First-principles data

At the r2SCAN level, β-Ga2O3 (C2/m) with Zr on 8.33% of the Ga sites (3.2×10²¹ cm⁻³) (periodic array of neutral dopants, site beside 6 O, at the undoped r2SCAN lattice, no spin-orbit coupling) (remark: not checked against measurements) shows a mean energy of the second-lowest Zr d level in the conduction band (above the valence band edge) of 5.46 eV, a bottom of the second-lowest Zr d level in the conduction band (above the valence band edge) of 5.11 eV, a top of the second-lowest Zr d level in the conduction band (above the valence band edge) of 5.84 eV, a filling of the second-lowest Zr d level in the conduction band of 0.0 % and a share on Zr of the second-lowest Zr d level in the conduction band of 68 %.